Computed values

Task: estimate the HSE06 result for InAl$_{4}$SbAs$_{4}$ (R3m, #160).
Answer: lowest zone-center optical phonon frequency (negative if imaginary) 40.44 cm-1

Task: estimate the r2SCAN result for BaCuGaSi$_{2}$ (I$\bar{4}$m2, #119).
Answer: lowest zone-center optical phonon frequency (negative if imaginary) 46.98 cm-1

Q: What does PET-OMAD-S (machine-learned potential) give for Ti$_{3}$InZn$_{2}$ (P4/mmm, #123)?
A: The lowest zone-center optical phonon frequency (negative if imaginary) is 88.85 cm-1.

Q: What does PBEsol give for CaLa$_{2}$Au (R$\bar{3}$m, #166)?
A: The lowest zone-center optical phonon frequency (negative if imaginary) is 53.47 cm-1.

Q: What does PET-OMat-S (machine-learned potential) give for LiY$_{2}$AuO$_{2}$Te$_{2}$ (P$\bar{4}$m2, #115) (uniaxial strain ∥ [100]: +0.8%)?
A: The lowest zone-center optical phonon frequency (negative if imaginary) is 20.16 cm-1.

Task: estimate the PBEsol result for Hf$_{2}$TiRh (P4/mmm, #123) (in the Hf$_{2}$MnRh lattice).
Answer: lowest zone-center optical phonon frequency (negative if imaginary) 100.8 cm-1

Task: estimate the SevenNet-l3i5 (machine-learned potential) result for Ni$_{3}$CuSn$_{2}$ (P6/mmm, #191).
Answer: lowest zone-center optical phonon frequency (negative if imaginary) 80.73 cm-1

Q: What does SevenNet-l3i5 (machine-learned potential) give for Ag3BiSe4 (P-43m)?
A: The lowest zone-center optical phonon frequency (negative if imaginary) is 12.74 cm-1.

Q: What does r2SCAN give for TiAuB (Cmcm, #63) (in the TiCuB lattice)?
A: The lowest zone-center optical phonon frequency (negative if imaginary) is 163.0 cm-1.

Task: estimate the PBEsol result for Ta2NbWRu2 (No. 65) (uniaxially strained by -1.5% along [001]).
Answer: lowest zone-center optical phonon frequency (negative if imaginary) 101.5 cm-1

Task: estimate the HSE06 result for L12 FePt3 (Pm-3m) (remark: not the ground state).
Answer: lowest zone-center optical phonon frequency (negative if imaginary) 114.5 cm-1

Task: estimate the HSE06 result for Zn$_{3}$Cd$_{2}$In$_{2}$S$_{8}$ (F222, #22) (-1.2% equibiaxial strain in (001)).
Answer: lowest zone-center optical phonon frequency (negative if imaginary) 42.83 cm-1